DFT results

ZnSnO3 with an amorphous structure, reaction Zn-O + NH3 → Zn-NH2 + H-O of one molecule with one Zn-O bond, for one 2.01 Å bond chosen for a low-energy transition state, attacked Zn bonded to 4 O, leaving O bonded to 2 Sn and 1 Zn at 98° and 132° to that bond
functional: r2SCAN on r2SCAN+rVV10 geometries
remark: barely checked against measurements; a learned potential made the glass; other bonds change too; probably about 0.2 eV too low, to judge by coupled cluster on molecules; the search is unsure in glasses with a metal; a higher saddle may lie on the way
activation barrier (from the molecule's lowest state beside the bond): 0.60 eV

4H-SiC (P63mc), Al on C's site, on the quasi-cubic site of C, net spin 0 μB at charge +5 and 1 μB at charge +4
functional: r²SCAN
remark: it has rearranged away from the named sites; an unsure charge correction; one charge would lose its carrier to a band; this method missed its lab check
transition level above valence band (+5/+4): -0.34 eV
transition level below conduction band (+5/+4): 2.95 eV

rhombohedral LaAlO3 (R-3c), Co_Al, overall spin moment 2 μB when the defect charge is 0, 3 μB when it is -1, metastable arrangement when it is 0
functional: DD-r2SCAN
remark: a lower electronic state was found; such values missed their lab check
vertical emission energy if radiative (electron capture at charge 0): 2.65 eV
vertical photoionization energy (electron release from charge -1): 5.11 eV
vertical emission energy if radiative (hole capture at charge -1): 1.14 eV
vertical photoionization energy (hole release from charge 0): 3.59 eV

product complex of the gas-phase ligand exchange PtH(CH3)(cod) + AlH3 → PtH2(cod) + AlH2(CH3), singlet; cod: 1,5-cyclooctadiene
functional: ωB97M-V//ωB97X-D3(BJ)
remark: not checked against measurements
enthalpy at 298 K relative to the separated reactants: -163.7 kJ/mol

wurtzite AlN (P63mc), Co on Al's site, charge +1, spin 5/2, about C3v symmetry, nucleus: Al with 4 N at 1.88 to 1.92 Å, 3.13 Å from the atom with the most spin, mean of 6 alike
functional: HSE
remark: the isotropic part lacks core polarization
isotropic ²⁷Al hyperfine coupling a: 1.06 MHz
axial ²⁷Al hyperfine coupling b (A∥ = a + 2b): 0.81 MHz

[CuI(H2O)4]+ + I- = [CuI2(H2O)3] + H2O (aqueous)
functional: PBE0-D3(BJ)/SMD//B3LYP-D4 with 12 explicit outer waters
remark: the same calculation in ωB97M-V/SMD missed its lab check; the method's mean absolute error on like measurements is 3.3 log units
log10 of the binding constant at 25 °C: -1.9

amorphous In-Ga-Zn oxide (In:Ga:Zn = 3:2:1), nearest metal to an H on metal at interstitial H (charge -1)
functional: r2SCAN ΔSCF
remark: not checked against measurements; a learned potential made the glass; some sites aren't minima in HSE06; some sites include a lasting rearrangement of the glass; most sites probably have a lower form
scatter (1σ) of the core-level In 3d binding-energy shift (over 16 sites where that is In): 0.33 eV

adsorbate-free Y2O3(111) (bixbyite), etch step (*Br)2(*O)2(*OH)3YBr → the surface without it + YBr3(g) (YBr3 leaving; once the site has reacted with 3 HBr), surface unit cell of 1.94 nm²
functional: ωB97M-V//r2SCAN+rVV10
remark: not checked against measurements
reaction energy (to the separated products): 6.16 eV

amorphous In-Ga-Zn-O (In:Ga:Zn = 2:3:1), O atom (neighbours Zn at 1.98 Å (which has 5 O), In at 2.14 Å (6 O), In at 2.22 Å (4 O), In at 2.35 Å (6 O); 3.53 Å from the defect) at an O vacancy (charge 0; the missing O was bonded to 1 In, 1 Ga and 1 Zn; nearest metals In at 1.8 Å, Ga at 2.0 Å, Zn at 2.2 Å, In at 3.3 Å and In at 3.5 Å), 1 eV smearing, energy calibration from the experimental ZnO peak position
functional: r2SCAN with half a core hole
remark: not checked against measurements; a learned potential made the glass; includes a lasting rearrangement of the glass
peak cross-section of the O K-edge absorption (1st of 3 peaks): 1.19 Mb
peak cross-section of the O K-edge absorption (2nd of 3 peaks): 0.83 Mb
peak cross-section of the O K-edge absorption (3rd of 3 peaks): 0.45 Mb

amorphous InGaZnO4 with 6.9 OH per nm², band of the Ga-O stretch of O bonded to Ga and Si (mixed with the symmetric Si-O stretch of O bonded to Ga and Si; the lower in wavenumber of 2 such; one mode per cell) at the reacting site after the step O-H* + O-SiMe2(NMe2)* → (O)2SiMe2* + HNMe2 (earlier: SiMe2(NMe2)2 binds at O-H and loses NMe2 as HNMe2), 1.2 nm² cell
functional: r2SCAN+rVV10
remark: such values missed their lab check in r2SCAN+rVV10; one small patch, and a learned potential made the glass; the product may have lower forms
harmonic wavenumber: 525 cm-1
harmonic wavenumber with D in place of H: 508 cm-1

amorphous In-Ga-Zn-O (In:Ga:Zn = 2:1:3), Zn atom (bonded to 4 O at 1.91 to 2.07 Å), pristine structure from quench run 3
functional: HSE06 on r2SCAN geometries
remark: such values missed their lab check; a learned potential made the glass; the sign means little, as η is near 1
quadrupole coupling C_Q of ⁶⁷Zn: 19.3 MHz

bare Mo(110), surface Mo atom (bonded to 10 Mo, and to Ti and I of the adsorbate; level with the adsorbate-free surface's top heavy atom; one of 4 alike) beside reacted TiI4 (split into I3Ti (on Mo) and I (on Mo)), coverage 0.89 per nm²
functional: r2SCAN+rVV10
remark: other products may be lower
shortest bond length Mo-Mo: 2.65 Å
longest bond length Mo-Mo: 3.17 Å
bond length Mo-Ti (to the adsorbate): 2.57 Å
bond length Mo-I (to the adsorbate): 2.81 Å